Calculations on gaseous AsO2Br⁻ (doublet, anion of: bromodioxoarsenic) with ωB97X-D3(BJ) yield an As partial atomic charge (Hirshfeld) of 0.29 e, a per-atom O Hirshfeld charge of -0.47 e, a Br partial atomic charge (Hirshfeld) of -0.34 e, a Hirshfeld N_α − N_β for the As atom of 0.37, a Hirshfeld spin population per O atom of 0.23 and a Hirshfeld N_α − N_β for the Br atom of 0.16.
With ωB97X-D3(BJ), we obtain for gaseous As(NMe2)2 (name: bis(dimethylamido)arsenic) an As partial atomic charge (Hirshfeld) of 0.17 e, a net charge on each dimethylamido ligand from Hirshfeld population analysis of -0.08 e, a Hirshfeld N_α − N_β for the As atom of 0.71 and a Hirshfeld spin on each dimethylamide ligand of 0.14.
With ωB97X-D3(BJ), we obtain for gaseous As(NCO)3⁺ (doublet, cation of: tris(isocyanato)arsine) an As partial atomic charge (Hirshfeld) of 0.74 e, a Hirshfeld charge on each isocyanato ligand of 0.08 e, a Hirshfeld N_α − N_β for the As atom of 0.45 and a Hirshfeld spin population on each isocyanato ligand of 0.18.
Calculations on gaseous AsMe2⁺ (singlet, cation of: dimethylarsenic) with ωB97X-D3(BJ) yield an As partial atomic charge (Hirshfeld) of 0.68 e and a charge per CH3 ligand (Hirshfeld) of 0.16 e.
Calculations on gaseous AsH2(OMe)⁺ (doublet, cation of: methoxyarsine) with ωB97X-D3(BJ) yield an As partial atomic charge (Hirshfeld) of 0.65 e, a Hirshfeld charge per terminal H on the central As atom of 0.09 e, a methoxy group Hirshfeld charge q(OMe) of 0.16 e, a Hirshfeld N_α − N_β for the As atom of 0.59, a Hirshfeld spin population ρ_spin of each single-atom H substituent on the central As of 0.07 and a Hirshfeld spin population on the methoxo ligand of 0.28.
With ωB97X-D3(BJ), we obtain for gaseous AsMe2 (name: dimethylarsenic) an As partial atomic charge (Hirshfeld) of 0.12 e, a charge per CH3 ligand (Hirshfeld) of -0.06 e, a Hirshfeld N_α − N_β for the As atom of 0.85 and a Hirshfeld spin population per CH3 ligand of 0.07.
With ωB97X-D3(BJ), we obtain for gaseous As(CF3)3⁻ (doublet, anion of: tris(trifluoromethyl)arsine) an As partial atomic charge (Hirshfeld) of -0.07 e, a least positive Hirshfeld charge on one trifluoromethyl ligand of -0.34 e, a most positive Hirshfeld charge on one trifluoromethyl ligand of -0.24 e, a Hirshfeld N_α − N_β for the As atom of 0.53, a lowest Hirshfeld spin population on one trifluoromethyl ligand of 0.03 and a highest Hirshfeld spin population on one trifluoromethyl ligand of 0.22.
Calculations on gaseous AsO2I⁻ (doublet, anion of: iododioxoarsenic) with ωB97X-D3(BJ) yield an As partial atomic charge (Hirshfeld) of 0.29 e, a per-atom O Hirshfeld charge of -0.47 e, an I partial atomic charge (Hirshfeld) of -0.34 e, a Hirshfeld N_α − N_β for the As atom of 0.34, a Hirshfeld spin population per O atom of 0.21 and a Hirshfeld N_α − N_β for the I atom of 0.23.
Calculations on gaseous AsEt2⁻ (singlet, anion of: diethylarsenic) with ωB97X-D3(BJ) yield an As partial atomic charge (Hirshfeld) of -0.44 e and a sum of Hirshfeld atomic charges within each ethyl group of -0.28 e.
Calculations on gaseous AsOF2⁻ (singlet, anion of: difluorooxoarsenic) with ωB97X-D3(BJ) yield an As partial atomic charge (Hirshfeld) of 0.19 e, an O partial atomic charge (Hirshfeld) of -0.55 e and a per-atom F Hirshfeld charge of -0.32 e.
With ωB97X-D3(BJ), we obtain for gaseous AsH(tBu) (name: (tert-butyl)hydridoarsenic) an As partial atomic charge (Hirshfeld) of 0.07 e, a charge from Hirshfeld population analysis on the lone H bound to the central As of -0.03 e, a Hirshfeld (stockholder) charge of the tertiary butyl group of -0.04 e, a Hirshfeld N_α − N_β for the As atom of 0.89, a Hirshfeld ρ_s of the terminal H at the central As of 0.03 and a Hirshfeld spin population on the tert-butyl ligand of 0.09.
Calculations on gaseous AsClBr2⁺ (doublet, cation of: dibromochloroarsine) with ωB97X-D3(BJ) yield an As partial atomic charge (Hirshfeld) of 0.50 e, a Cl partial atomic charge (Hirshfeld) of 0.11 e, a per-atom Br Hirshfeld charge of 0.20 e, a Hirshfeld N_α − N_β for the As atom of 0.43, a Hirshfeld N_α − N_β for the Cl atom of 0.15 and a Hirshfeld spin population per Br atom of 0.21.